According to DD-r²SCAN, Ge on Al's site next to a vacancy of O in α-Al2O3 (R-3c) (in its lowest form at each charge) (remark: the supercell may bias an open shell's anisotropy; not checked against measurements) has a slope of the formation energy with tensile biaxial strain in the (001) plane (charge 0) of -97 meV/%, a slope of the formation energy with tensile strain under uniaxial stress along [100] (charge 0, minimum over orientations) of -56 meV/% and a slope of the formation energy with tensile strain under uniaxial stress along [100] (charge 0, maximum over orientations) of 7 meV/%. At the r²SCAN level, Se on O's site in monoclinic HfO2 (P21/c) (in its lowest form at each charge) (remark: the supercell may bias an open shell's anisotropy; not checked against measurements) shows a slope of the formation energy with tensile biaxial strain in the (001) plane (charge -1, Fermi level at the valence band top) of -370 meV/% and a slope of the formation energy with tensile strain under uniaxial stress along [100] (charge -1, Fermi level at the valence band top) of -87 meV/%. At the DD-r²SCAN level, Hf on In's site next to Li on Zn's site in InGaZnO4 (P2/m) (with its cations ordered, in its lowest form at each charge) (remark: the pair may not be bound; the supercell may bias an open shell's anisotropy; not checked against measurements) shows a slope of the formation energy with tensile biaxial strain in the (001) plane (charge +2, Fermi level at the valence band top) of 111 meV/% and a slope of the formation energy with tensile strain under uniaxial stress along [100] (charge +2, Fermi level at the valence band top) of -1 meV/%. At the HSE level, Li$_\text{Mg}$ in cubic MgO (Fm-3m) (lowest-energy structure taken separately for each charge) (remark: the supercell may bias an open shell's anisotropy; not checked against measurements) shows a slope of the formation energy with tensile biaxial strain in the (001) plane (charge 0, minimum over orientations) of -9 meV/%, a slope of the formation energy with tensile biaxial strain in the (001) plane (charge 0, maximum over orientations) of 3 meV/%, a slope of the formation energy with tensile strain under uniaxial stress along [110] (charge 0, minimum over orientations) of -4 meV/% and a slope of the formation energy with tensile strain under uniaxial stress along [110] (charge 0, maximum over orientations) of 1 meV/%. According to HSE, Ir$_\text{i}$ in α-quartz SiO$_2$ (P3$_2$21) (lowest-energy structure taken separately for each charge) (remark: the supercell may bias an open shell's anisotropy; not checked against measurements) has a slope of the formation energy with tensile biaxial strain in the (001) plane (charge +1, Fermi level at the valence band top) of -83 meV/%, a slope of the formation energy with tensile strain under uniaxial stress along [100] (charge +1, Fermi level at the valence band top, minimum over orientations) of -48 meV/% and a slope of the formation energy with tensile strain under uniaxial stress along [100] (charge +1, Fermi level at the valence band top, maximum over orientations) of -24 meV/%. According to HSE, B$_\text{Si}$-C$_\text{Si}$ in beta-Si$_3$N$_4$ (lowest-energy structure taken separately for each charge) (remark: the supercell may bias an open shell's anisotropy; not checked against measurements) has a slope of the formation energy with tensile biaxial strain in the (001) plane (charge 0) of 121 meV/%, a slope of the formation energy with tensile strain under uniaxial stress along [100] (charge 0, minimum over orientations) of -27 meV/% and a slope of the formation energy with tensile strain under uniaxial stress along [100] (charge 0, maximum over orientations) of 151 meV/%. According to DD-r²SCAN, Ni$_\text{Ga}$ in monoclinic Ga$_2$O$_3$ (lowest-energy structure taken separately for each charge) (remark: the supercell may bias an open shell's anisotropy; not checked against measurements) has a slope of the formation energy with tensile biaxial strain in the (001) plane (charge 0) of 45 meV/% and a slope of the formation energy with tensile strain under uniaxial stress along [100] (charge 0) of 35 meV/%. According to DD-r²SCAN, Tc$_\text{In}$ in c-In$_2$O$_3$ (lowest-energy structure taken separately for each charge) (remark: the supercell may bias an open shell's anisotropy; not checked against measurements) has a slope of the formation energy with tensile biaxial strain in the (001) plane (charge +1, Fermi level at the valence band top) of 52 meV/%, a slope of the formation energy with tensile strain under uniaxial stress along [110] (charge +1, Fermi level at the valence band top, minimum over orientations) of 13 meV/% and a slope of the formation energy with tensile strain under uniaxial stress along [110] (charge +1, Fermi level at the valence band top, maximum over orientations) of 23 meV/%. According to DD-r²SCAN, W on Zr's site in monoclinic ZrO2 (P21/c) (in its lowest form at each charge) (remark: the supercell may bias an open shell's anisotropy; not checked against measurements) has a slope of the formation energy with tensile biaxial strain in the (001) plane (charge 0) of 48 meV/% and a slope of the formation energy with tensile strain under uniaxial stress along [100] (charge 0) of 8 meV/%. At the DD-r²SCAN level, N on O's site in Cu2O (Pn-3m) (in its lowest form at each charge) (remark: the supercell may bias an open shell's anisotropy; not checked against measurements) shows a slope of the formation energy with tensile biaxial strain in the (001) plane (charge +1, Fermi level at the valence band top, minimum over orientations) of -20 meV/%, a slope of the formation energy with tensile biaxial strain in the (001) plane (charge +1, Fermi level at the valence band top, maximum over orientations) of 42 meV/%, a slope of the formation energy with tensile strain under uniaxial stress along [110] (charge +1, Fermi level at the valence band top, minimum over orientations) of -12 meV/% and a slope of the formation energy with tensile strain under uniaxial stress along [110] (charge +1, Fermi level at the valence band top, maximum over orientations) of 12 meV/%. At the r²SCAN level, V$_\text{Ti}$ in anatase (TiO$_2$) (lowest-energy structure taken separately for each charge) (remark: a doubtful state; the supercell may bias an open shell's anisotropy; not checked against measurements) shows a slope of the formation energy with tensile biaxial strain in the (001) plane (charge 0) of -28 meV/%, a slope of the formation energy with tensile strain under uniaxial stress along [100] (charge 0, minimum over orientations) of -18 meV/% and a slope of the formation energy with tensile strain under uniaxial stress along [100] (charge 0, maximum over orientations) of -5 meV/%. At the HSEsol level, Zn$_\text{Si}$ in sinoite (Si$_2$N$_2$O) (lowest-energy structure taken separately for each charge) (remark: the supercell may bias an open shell's anisotropy; not checked against measurements) shows a slope of the formation energy with tensile biaxial strain in the (001) plane (charge 0) of -113 meV/% and a slope of the formation energy with tensile strain under uniaxial stress along [100] (charge 0) of -74 meV/%.